First-principles data

RS-DDH predicts that Sr2LuBiO6 (C2/m) has a calculated E_gap of 4.13 eV.
r2SCAN predicts that Fe2RuAl3 (P4/mmm) has a calculated E_gap of 0.00 eV.
HSE06 predicts that AgIn6Bi (P4/mmm) has a calculated E_gap of 0.00 eV.
vdW-DF-cx gives Li2TeBr6 (R-3) a calculated E_gap of 2.42 eV.